Computed values

formula & case & functional & remark & result \\
\hline
adsorbate-free β-phase Ga$_2$O$_3$(010) & ordered monolayer of the alcohol C4H10O (R-OH → RO* + H*, R = butyl, H* on a surface anion), 2-molecule cell, 2.91 molecules/nm² & optB88-vdW on rev-vdW-DF2 geometries & not checked against measurements; the uncoated surface has a lower, rebuilt form & ΔE$_{rxn}$ per molecule (vs uncoated surface + gas, negative if favourable) -2.42 eV \\
bare Ta(110) & ordered monolayer of the phosphonic acid C6H6F9O3P (R-PO(OH)2 → RPO3H* + ½ H2, R = 1H,1H,2H,2H-perfluorohexyl), 3.26 molecules per nm², 1 per cell & rev-vdW-DF2 & not checked against measurements & ΔE$_{rxn}$ per molecule (vs uncoated surface + gas, negative if favourable) -3.44 eV; monolayer formation energy per unit area from the uncoated surface and the gas (negative if favourable) -11.2 eV/nm²; φ (uncoated substrate) 5.00 eV \\